second transition state in the aqueous cleavage of the Si-N bond of Si(OH)3-NH2 (a cluster model of silicon nitride) by acid hydrolysis with H3O⁺, 4 further explicit waters, etchant at 1 mol/L, associative path; at this point: H transfer | ωB97M-V/SMD//B3LYP-D4 | Si-N WBO (bond to leaving group) 0.43 | partial charge on the central Si from IAO population analysis 1.87 e | IAO partial charge of the leaving nitrogen atom -0.76 e
second transition state in the aqueous cleavage of the Si-N bond of Si(NHSiH3)(NH2)2-NHSiH3 (a cluster model of silicon nitride) by water, 3 further explicit waters, in pure water, associative path; at this point: H transfer | ωB97M-V/SMD//B3LYP-D4 | Si-N WBO (bond to leaving group) 0.50 | partial charge on the central Si from IAO population analysis 1.73 e | IAO partial charge of the leaving nitrogen atom -1.03 e
the second transition state in the aqueous cleavage of the Si-N bond of Si(NH2)2F-NHSiH3 (a cluster model of silicon nitride) by acid hydrolysis with H3O⁺, 2 further explicit waters, etchant at 1 mol/L, associative path; at this point: 3 H transfers | ωB97M-V/SMD//B3LYP-D4 | Si-N WBO (bond to leaving group) 0.78 | partial charge on the central Si from IAO population analysis 1.83 e | IAO partial charge of the leaving nitrogen atom -1.19 e
the first transition state in the aqueous cleavage of the Si-N bond of Si(NHSiH3)(NH2)2-NH2 (a cluster model of silicon nitride) by F⁻, 3 further explicit waters, etchant at 1 mol/L, associative path; at this point: Si-F forms | ωB97M-V/SMD//B3LYP-D4 | Si-N WBO (bond to leaving group) 0.70 | partial charge on the central Si from IAO population analysis 1.73 e | IAO partial charge of the leaving nitrogen atom -1.01 e | Wiberg bond index of the forming Si–F bond 0.15
fourth transition state in the aqueous cleavage of the Si-N bond of Si(NHSiH3)2(OH)-NHSiH3 (a cluster model of silicon nitride) by water (helped by NH3), 3 further explicit waters, etchant at 1 mol/L, associative path; at this point: Si-N breaks | ωB97M-V/SMD//B3LYP-D4 | Si-N WBO (bond to leaving group) 0.22 | partial charge on the central Si from IAO population analysis 1.77 e | IAO partial charge of the leaving nitrogen atom -0.98 e
first intermediate of aqueous Si-N bond cleavage by H2O, assisted by H₂SO₄, in Si(NHSiH₃)₂(OH)-NHSiH₃ (silicon nitride cluster model), 3 further explicit waters, etchant at 1 mol/L, its parts already together, associative path; at this point: adduct | ωB97M-V/SMD//B3LYP-D4 | Si-N WBO (bond to leaving group) 0.45 | partial charge on the central Si from IAO population analysis 1.75 e | IAO partial charge of the leaving nitrogen atom -0.94 e
second transition state in the aqueous cleavage of the Si-N bond of Si(NH2)2F-N(SiH3)2 (a cluster model of silicon nitride) by water, 3 further explicit waters, in pure water, associative path; at this point: 3 H transfers | ωB97M-V/SMD//B3LYP-D4 | Si-N WBO (bond to leaving group) 0.68 | partial charge on the central Si from IAO population analysis 1.78 e | IAO partial charge of the leaving nitrogen atom -1.32 e
intermediate in the aqueous cleavage of the Si-N bond of SiCl(OH)2-NHSiH3 (a cluster model of nitride with leftover Cl) by OH⁻, 3 further explicit waters, etchant at 1 mol/L, associative path; at this point: adduct | ωB97M-V/SMD//B3LYP-D4 | Si-N WBO (bond to leaving group) 0.75 | partial charge on the central Si from IAO population analysis 1.76 e | IAO partial charge of the leaving nitrogen atom -1.18 e
the second transition state in the aqueous cleavage of the Si-N bond of Si(OH)3-NHSi(OH)3 (a cluster model of silicon nitride) by water, 3 further explicit waters, in pure water, associative path; at this point: 2 H transfers | ωB97M-V/SMD//B3LYP-D4 | Si-N WBO (bond to leaving group) 0.38 | partial charge on the central Si from IAO population analysis 1.85 e | IAO partial charge of the leaving nitrogen atom -0.97 e
second transition state in the aqueous cleavage of the Si-N bond of Si(OH)3-NH2 (a cluster model of silicon nitride) by water, 3 further explicit waters, in pure water, associative path; at this point: Si-N breaks | ωB97M-V/SMD//B3LYP-D4 | Si-N WBO (bond to leaving group) 0.19 | partial charge on the central Si from IAO population analysis 1.90 e | IAO partial charge of the leaving nitrogen atom -0.81 e
intermediate state in Si-N bond cleavage by HF(aq) in SiCN modeled as the cluster Si(CH₃)₃-NHSiH₃, 3 further explicit waters, etchant at 1 mol/L, associative path; at this point: adduct | ωB97M-V/SMD//B3LYP-D4 | Si-N WBO (bond to leaving group) 0.26 | partial charge on the central Si from IAO population analysis 1.53 e | IAO partial charge of the leaving nitrogen atom -0.96 e | Si-F Wiberg bond order (new bond) 0.42
fourth transition state in the aqueous cleavage of the Si-N bond of Si(NH2)2(OH)-NHSiH3 (a cluster model of silicon nitride) by H2O2 (keeping its O-O bond), 3 further explicit waters, etchant at 1 mol/L, associative path; at this point: Si-N breaks | ωB97M-V/SMD//B3LYP-D4 | Si-N WBO (bond to leaving group) 0.19 | partial charge on the central Si from IAO population analysis 1.77 e | IAO partial charge of the leaving nitrogen atom -0.98 e